Computed values

r²SCAN+rVV10 on rev-vdW-DF2 geometries predicts that an ordered monolayer of the alkyne C10H18 (R-C≡CH → RCC* + ½ H2, R = octyl) on bare Al(111) (4.84 molecules per nm², 1 per cell) (remark: this kind of calculation missed its lab check; such changes were mostly too negative; a thicker slab binds a little more weakly) has a work function shift ΔΦ on coating of -1.58 eV. r2SCAN predicts that an O atom (neighbours Ga at 1.82 Å (which has 4 O), Ga at 1.94 Å (5 O), In at 2.05 Å (5 O)) in amorphous In-Ga-Zn oxide (In:Ga:Zn = 1:2:1) (defect-free, quenched sample 7) (remark: not checked against measurements; a learned potential made the glass) has an O 1s binding energy shift in the initial-state approximation, relative to the O mean in the pristine film of -0.22 eV.